Computed values

NbKS3 in R-3, rhombohedral was studied in r²SCAN+D3(BJ), where its lowest zone-centre optic mode frequency (negative when imaginary) equals 81.73 cm⁻¹, its mean clamped-ion dielectric constant equals 7.025 and its directionally averaged long-wavelength refractive index equals 2.651.
Within MACE-MPA-0 (machine-learned potential), Sc2CO in R-3m, rhombohedral is found to have a lowest zone-centre optic mode frequency (negative when imaginary) of 43.38 cm⁻¹.
Nb4N5 in I4/m, tetragonal (biaxial ε_∥ = +1.6%, (001) plane) was studied in DFT (PBEsol), where its lowest zone-centre optic mode frequency (negative when imaginary) equals 112.5 cm⁻¹.
Within HSE06 hybrid DFT, L12 Rh3V (uniaxial strain ∥ [001]: -2.4%) is found to have a lowest zone-centre optic mode frequency (negative when imaginary) of 121.3 cm⁻¹.
MgAgZn in Imma was studied in MACE-MPA-0 (machine-learned potential), where its lowest zone-centre optic mode frequency (negative when imaginary) equals 36.95 cm⁻¹.
TlRb3Cl4 in I4/mmm, tetragonal ((100) biaxial strain, ε_∥ = +3%, ε_⊥ = 0) was studied in DFT (PBEsol), where its lowest zone-centre optic mode frequency (negative when imaginary) equals -41.72 cm⁻¹, its mean clamped-ion dielectric constant equals 2.774 and its directionally averaged long-wavelength refractive index equals 1.665.
GaCd2AgTe4 in I-42m, tetragonal (biaxial ε_∥ = +0.5%, (001) plane) was studied in HSE06 hybrid DFT, where its lowest zone-centre optic mode frequency (negative when imaginary) equals 35.38 cm⁻¹.
ordered Cs0.4Li0.6At in C2/m, monoclinic ((100) biaxial strain, ε_∥ = +3.6%, ε_⊥ = 0) was studied in HSE06 hybrid DFT, where its lowest zone-centre optic mode frequency (negative when imaginary) equals -75.39 cm⁻¹.